{"compound": "gas-phase oxidative-addition pathway from Co(CO)₂(NO) + H₂O to CoH(OH)(CO)₂(NO)", "method": "PBE0-D3(BJ)//ωB97X-D3(BJ)", "remark": "the same calculation in ωB97M-V missed its lab check on transition metals' reaction enthalpies; spin-contaminated", "enthalpy of reaction at 298 K [kJ mol⁻¹]": 101.3}